DFT results

G0W0 from r²SCAN run on Cs2Li4O3 (space group I4/mmm) finished: calculated G₀W₀ quasiparticle band gap = 4.13 eV
DFT-r2SCAN run on V17S32 (space group C2/m) finished: density ρ = 3.54 g/cm^3, formation energy with respect to competing phases = 27 meV atom⁻¹, cohesive energy (E_coh) = 4.61 eV atom⁻¹, DOS(EF) = 0.31 per eV per atom
DFT-r2SCAN run on AuAlO2 (space group R-3m) finished: hydrogenic donor binding energy = 72.4 meV, aB* of a hydrogen-like donor = 8.2 Å, ε_static (point-charge screening) = 11.7
DFT-r2SCAN run on Mo6TlB6 (space group P-4m2) finished: compression modulus = 194 GPa
DFT-r2SCAN run on Be2Sc2Al4O11 (space group C2/c), (111) facet finished: surface energy σ = 1.67 J/m²
r²SCAN+rVV10 run on In3Te2 (space group R-3m), (01-15) facet finished: work function Φ = 4.31 eV
DFT-r2SCAN run on Ag3TaTe4 (space group P-43m) finished: density ρ = 6.30 g/cm^3, formation energy with respect to competing phases = -53 meV atom⁻¹, cohesive energy (E_coh) = 3.47 eV atom⁻¹
r²SCAN+rVV10 run on Bi12HfO20 (space group I23) finished: mean specific surface energy of the Wulff polyhedron = 0.73 J/m², flatness of the equilibrium crystal shape = 1, elongation of the Wulff shape = 1, sphericity of the Wulff shape = 0.98, E_f of a 5 nm nanoparticle = -1.459 eV atom⁻¹
DFT-r2SCAN run on SnIrBr5 (space group C2/m), (041) facet (remark: perhaps lowered by a distortion) finished: surface energy σ = 0.02 J/m²
r²SCAN+rVV10 run on In4SnSe4 (space group I-4) finished: net magnetization = 0.00 Bohr magnetons per atom
r²SCAN+rVV10 run on Zr3Tl2B4 (space group P-6m2) finished: formation energy = -0.72 eV atom⁻¹
DFT-r2SCAN run on CuZnSi3N5 (space group P2_1) finished: net magnetization = 0.00 Bohr magnetons per atom